Simulation summary

At the transition-state theory on rev-vdW-DF2 on r²SCAN+rVV10 geometries level, one HCl molecule in low-density SiO2 glass (remark: not checked against measurements; the glass is a bond-switching model; may hold only below about 10^5 Pa; uncertain by an order of magnitude or more; a real film may be far more permeable; in some cells the top is approximate, as no saddle converged) shows a log10 of the permeability in mol/(m s Pa) (dilute gas, 25 °C, median over 5 cells) of -16.2.

According to scalar-relativistic r²SCAN, an isolated system of one neutral beryllium atom and one neutral gold atom (lowest electronic state found, interaction energy divided by the bare nuclear Coulomb repulsion) (remark: not checked against measurements) has a screening function (0.45 Å apart) of 0.0694, a screening function (0.5 Å apart) of 0.0566, a screening function (0.6 Å apart) of 0.0388, a screening function (0.7 Å apart) of 0.0272, a screening function (0.8 Å apart) of 0.0190 and a screening function (0.9 Å apart) of 0.0130.

At the one-shot HSE06 on r²SCAN+rVV10 orbitals and geometries level, a free-standing (110) film of 8 cation layers cut from polar orthorhombic (Pca21) ZrO2 (polar axis c, with 1 × (O added as a peroxide) on each face per 37 Å² cell) (remark: not checked against measurements; the k-mesh can miss a band edge) shows an electron affinity (from the bulk band edge, mean of both faces) of 1.77 eV.

At the LAK level, In2Bi [#194] (r²SCAN geometry) (remark: without dispersion, so weakly bound layers or chains may lie too far apart) shows a mean Fermi velocity of 11.0 ×10⁵ m/s.

At the r2SCAN level, an In atom (bonded to 6 O; 3.95 Å from the defect) at an O vacancy holding one H (charge +1; as H on metal; the missing O was bonded to 2 Ga and 1 Zn; nearest metals Ga at 1.8 Å, Zn at 1.9 Å, Ga at 2.6 Å, Ga at 2.7 Å and Ga at 3.7 Å) in amorphous In-Ga-Zn oxide (In:Ga:Zn = 2:1:1) (remark: not checked against measurements; a learned potential made the glass; without the cell's charged background, about 0.2 eV higher per unit of positive charge; with the core hole its sign may differ) shows an initial-state In 1s binding-energy shift (relative to its element's mean in the defect-free film) of -0.25 eV and an initial-state In 1s binding-energy shift (relative to the same atom without the defect) of 0.23 eV.

According to r²SCAN-D4//ωB97X-D3(BJ), dissociative ionization of gaseous MoH2F2 into MoH2F + F⁺ + 2 e⁻ by electron impact (remark: not checked against measurements; a ground state's spin is unsure) has a thermochemical threshold energy at 0 K of 22.97 eV.

According to RPBE on r²SCAN geometries, vacancy-mediated cobalt diffusion in NiSi [#62] (substitutional on the Ni site, paired with a Ni vacancy, b < a < c setting) (remark: not checked against measurements) has a solute-vacancy binding energy (positive if they attract) of 0.05 eV.

According to r2SCAN, hcp Ru(11-20) with one adsorbed H atom per cell (80 Å² surface cell) (remark: not checked against measurements) has a fraction of reflected electrons that keep their in-plane wavevector of 0.86 and a fraction of electrons reflected into another band of 0.46.

At the transition-state theory on rev-vdW-DF2//r²SCAN+rVV10 level, the reaction Mo(CO)6 → Mo(CO)6* (between the inhibitors) at a full inhibitor layer of C6H6 (bound by C6H6 → C6H5* + ½ H2; 2.6 per nm²) on bare Mo(110) (1.54 nm² cell, gas at 10 Pa) (remark: not checked against measurements; from a constrained structure, not a true saddle; the inhibitors move aside, over an unknown barrier; the top may be a constrained point on the way into the layer; with estimated vibrations) shows a log10 of the net rate per site in s⁻¹, ignoring competing reactions (150 °C) of -6.7, a log10 of the net rate per site in s⁻¹, ignoring competing reactions (250 °C) of -5.8 and a log10 of the net rate per site in s⁻¹, ignoring competing reactions (350 °C) of -5.1.

According to r²SCAN+rVV10, the anatase polymorph of TiO2 with 1 Sr and 2 Ta incorporated substitutionally at Ti sites for every 16 formula units (energetically preferred among sampled configurations, mechanically free, C2 structure) (remark: not checked against measurements) has an effective coordination number of Ti of 5.6, a largest displacement of Ti from its ideal site of 0.25 Å, a mean bond length of Sr of 2.377 Å, a shortest bond of Sr of 2.340 Å, an effective coordination number of Sr of 6 and a largest displacement of Sr from its ideal site of 0.16 Å.

According to rev-vdW-DF2, the reaction Ta((CH3)3CN)(N(CH3)2)* → Ta(N(CH3)2)* + (CH3)3CN* on Al-terminated Al3Ta(110) has a Ta-N distance in the transition state (breaking bond) of 3.40 Å, a magnitude of the transition state's imaginary frequency (rigid slab) of 55 cm-1, a net Bader charge on the adsorbate in the transition state of -1.63 e and a zero-point correction to the forward barrier of -0.05 eV.

At the PBEsol level, Mg-doped m-Hf0.5Zr0.5O2 (P21/c), 3.12 cat% Mg, with 1.56% compensating O vacancies (0 GPa, Zr16Hf15MgO63 quasirandom supercell, single configuration) (remark: not checked against measurements) shows a mean optical permittivity of 5.05.

According to r²SCAN+rVV10, Ca-doped SrTiO3 perovskite (4 Ca replacing Sr per 8 f.u.) (epitaxial (001) film, in-plane biaxial strain of +2%, single quasirandom supercell in space group Pm, a ≤ b in pseudocubic notation) (remark: not checked against measurements; the perovskite cell's tilts and polarity may come from its cation order; for one orientation of the dopants; omits the quantum motion that keeps real SrTiO3 non-polar; includes local shifts around the defects) has a mean polar displacement of Ti along a of 0.176 Å, a mean polar displacement of Ti along b of 0.098 Å and a mean polar displacement of Ti along c of 0.000 Å.

According to r²SCAN+rVV10, Br-adsorbed Au(100) (θ = 11.9 Br/nm², initially adsorbate-free surface) (periodic surface cell, 1.34 nm² in area) (remark: a rebuilt layer, which a real surface needn't reach) has a mean Bader charge (added Br bonded to 2 Au) of -0.25 e and a mean Br-Au bond length (added Br bonded to 2 Au) of 2.586 Å.

According to RPA+rSE@PBEsol//r²SCAN+rVV10, SiH4 adsorbed on β-Si3N4(0001) with 6.0 OH and 6.0 NH per nm² (coverage 0.67 per nm², intact) (remark: not checked against measurements; the surface is metastable, as it has a lower form) has an adsorption energy (negative if bound) of -0.26 eV.

At the PBEsol + Boltzmann transport with a constant mean free path level, C14 SrMg2 [#194] (r²SCAN geometry) (remark: not checked against measurements) shows a transverse orbital magnetoresistance Δρ/ρ (averaged over three axes, with field times mean free path at 100 T nm) of 5.9 %, a transverse orbital magnetoresistance Δρ/ρ (averaged over three axes, with field times mean free path at 1000 T nm) of 110 %, a longitudinal orbital magnetoresistance Δρ/ρ (averaged over three axes, with field times mean free path at 100 T nm) of 2.3 % and a longitudinal orbital magnetoresistance Δρ/ρ (averaged over three axes, with field times mean free path at 1000 T nm) of 27 %.

At the harmonic transition-state theory on rev-vdW-DF2 level, the reaction Zn(C2H5)F* → Zn(C2H5)* + F* on Ir(111) (remark: this method missed its lab check on barriers; no saddle was found on the path) shows a log10 of the forward rate constant in s⁻¹ (200 °C) of 11.0, a log10 of the forward rate constant in s⁻¹ (300 °C) of 11.5, a log10 of the forward rate constant in s⁻¹ (400 °C) of 11.8 and a log10 of the reaction probability per collision from the gas (300 °C) of 0.0.

At the PBEsol level, Ti migration by the interstitial mechanism in β-Ga2O3 [C2/m] (path: the lowest for long-range travel along one line, charge +4) (remark: a rival form or path lies close; not checked against measurements) shows a migration volume (positive if pressure raises the barrier) of 2.0 Å³, a slope of the migration barrier with tensile biaxial strain in the (001) plane of -205 meV/% and a slope of the migration barrier with tensile strain under uniaxial stress along [100] of 50 meV/%.

According to ωB97X-D3(BJ), gaseous RuCpCl⁻ (doublet, anion of: chloro(cyclopentadienyl)ruthenium) (remark: a ground state's spin is unsure) has a zero-point energy of 2.247 eV.

According to CCSD(T)//PBE0-D3(BJ), the gas-phase reaction HfCl4(PMe3) → HfCl4 + PMe3 (remark: not checked against measurements) has a bond dissociation enthalpy at 298 K of 96.8 kJ/mol.

According to transition-state theory on HSE06-D3(BJ)//r²SCAN+rVV10, the reaction Cl* + H* → HCl(g) (recombinative desorption) at neighbouring atoms of two dimers in one row (Ge-Cl and Ge-H) on otherwise bare Si0.75Ge0.25(001)-2×1 surface, biaxially strained by −1.0% to match the in-plane lattice of Si (slab model with a 2.36 nm² lateral cell) (remark: r2SCAN+rVV10 missed its lab check on barriers; one random arrangement of the alloy; the products lie above the transition state; the saddle may be that of another motion) has a log10 of the rate constant of crossing the barrier in s⁻¹ (400 °C) of 4.3, a log10 of the rate constant of crossing the barrier in s⁻¹ (600 °C) of 6.7, a log10 of the rate constant of crossing the barrier in s⁻¹ (800 °C) of 8.1 and a log10 of the rate constant of crossing the barrier in s⁻¹ (1000 °C) of 9.1.

According to PBE0-D3(BJ)//ωB97X-D3(BJ), the gas-phase dissociative ionization e⁻ + CCl4 → CCl3 + Cl⁺ + 2 e⁻ has a thermochemical threshold energy at 0 K of 15.74 eV.

At the r2SCAN level, the substitutional Ag-Cl pair (both on Cu sites) in Cu [#225] (108-site supercell, pair separation 4.34 Å, lattice-site separation 4.37 Å, 2 common host neighbors) (remark: this method missed its lab check on indium's pairs in Cu and Ag) shows a binding energy (positive if they attract) of 0.002 eV.

At the HSE06 on r²SCAN+rVV10 geometries level, polar Pca2₁ orthorhombic HfO2 ((011) film, -2% biaxial strain, homogeneous switching via Pbcm with O crossing the cation planes) (remark: not checked against measurements) shows a switching barrier of 189.2 meV per formula unit.